DFT results

crystal; symmetry; system; theory; energy relative to the unstrained cell [meV/atom]; mean in-plane stress, positive in tension [GPa]
TiTa8AlC6; P-6m2; +2.4% equibiaxial strain in (0001), other strain components zero; MACE-MPA-0 (machine-learned potential); 27.59; 13.34